| formula | symmetry | functional | result |
|---|---|---|---|
| MnAu3Zn2 | P4/mmm, tetragonal | r2SCAN | imaginary part of the interband dielectric function at 0.5 eV 86; imaginary part of the interband dielectric function at 0.75 eV 60; imaginary part of the interband dielectric function at 1 eV 27; imaginary part of the interband dielectric function at 1.25 eV 14; imaginary part of the interband dielectric function at 1.5 eV 8.8; imaginary part of the interband dielectric function at 2 eV 9.0 |
| TaVCrRu | P4mm, tetragonal | r2SCAN | imaginary part of the interband dielectric function at 3 eV 28; imaginary part of the interband dielectric function at 5 eV 13 |
| Sr2Pd3Ga4Sn | P-4m2, tetragonal | r2SCAN | imaginary part of the interband dielectric function at 3 eV 7.3; imaginary part of the interband dielectric function at 5 eV 5.5 |
| BaAgZn | P-6m2 | r2SCAN | imaginary part of the interband dielectric function at 3 eV 3.1; imaginary part of the interband dielectric function at 5 eV 3.5 |
| BaCu2Zn | R-3m | r2SCAN | imaginary part of the interband dielectric function at 0.5 eV 50; imaginary part of the interband dielectric function at 0.75 eV 38; imaginary part of the interband dielectric function at 1 eV 23; imaginary part of the interband dielectric function at 1.25 eV 17; imaginary part of the interband dielectric function at 1.5 eV 12; imaginary part of the interband dielectric function at 2 eV 10 |
| LaPt2Zn3 | C2/m | r2SCAN | imaginary part of the interband dielectric function at 0.5 eV 78; imaginary part of the interband dielectric function at 0.75 eV 53; imaginary part of the interband dielectric function at 1 eV 41; imaginary part of the interband dielectric function at 1.25 eV 35; imaginary part of the interband dielectric function at 1.5 eV 28; imaginary part of the interband dielectric function at 2 eV 16 |
| LaMgRhGe2 | I-4m2, tetragonal | r2SCAN | imaginary part of the interband dielectric function at 0.5 eV 38; imaginary part of the interband dielectric function at 0.75 eV 39; imaginary part of the interband dielectric function at 1 eV 30; imaginary part of the interband dielectric function at 1.25 eV 20; imaginary part of the interband dielectric function at 1.5 eV 17; imaginary part of the interband dielectric function at 2 eV 16 |
| Y5ON4 | Immm, orthorhombic | r2SCAN | imaginary part of the interband dielectric function at 3 eV 2.7; imaginary part of the interband dielectric function at 5 eV 3.7 |
| BaPtIn | C2/m, monoclinic | r2SCAN | imaginary part of the interband dielectric function at 3 eV 6.9; imaginary part of the interband dielectric function at 5 eV 5.0 |
| Sc2MgRh2 | Immm, orthorhombic | r2SCAN | imaginary part of the interband dielectric function at 3 eV 17; imaginary part of the interband dielectric function at 5 eV 8.8 |
| SrY(BO3)2 | R-3, rhombohedral | r2SCAN | imaginary part of the interband dielectric function at 3 eV 0.00; imaginary part of the interband dielectric function at 5 eV 0.11 |
| HfPt12Sn3 | P4/mmm, tetragonal | r2SCAN | imaginary part of the interband dielectric function at 3 eV 21; imaginary part of the interband dielectric function at 5 eV 8.9 |